DFT results

Task: estimate the SCAN result for tetragonal SrPt₂As₂ (strontium platinum arsenide) (P4/nmm) (remark: doubtful: it includes the strain energy of another functional's geometry).
Answer: formation energy per atom -0.94 eV/atom

Task: estimate the PBE result for Na2PtC2 (P-3m1).
Answer: formation energy per atom -0.12 eV/atom

Q: What does PBEsol give for tetragonal CaMgW₂S₈ (calcium magnesium tungsten sulfide) (I4̄)?
A: The formation energy per atom is -0.70 eV/atom.

As measured, RuSi (phase not stated) has a formation enthalpy of -84.5 kJ/mol (298 K).
Task: estimate the r2SCAN result for RuSi (P63/mmc) (started as NiAs type).
Answer: formation energy per atom -0.40 eV/atom

Q: What does PBE give for tetragonal intermetallic MnFePtNi₉ (P4mm) (remark: doubtful: it includes the strain energy of another functional's geometry)?
A: The formation energy per atom is -0.06 eV/atom.

Measurements on HfO4Si (hafnon (zircon structure), I41/amd) find a formation enthalpy of -2050.6 kJ/mol, or -3.5422 eV/atom (298 K, drop solution calorimetry).
Q: What does PBEsol give for orthorhombic HfO₄Si (Pmma)?
A: The formation energy per atom is -3.02 eV/atom.

Task: estimate the PET-OMat-S (machine-learned potential) result for tetragonal BiIn₂Sb (P4mm) (remark: doubtful: it includes the strain energy of another functional's geometry).
Answer: formation energy per atom 0.04 eV/atom

Task: estimate the MACE-MPA-0 (machine-learned potential) result for monoclinic CdHgTe₂ (cadmium mercury telluride) (Cm) (Cm-type order, 39% pairs of dissimilar atoms).
Answer: formation energy per atom -0.34 eV/atom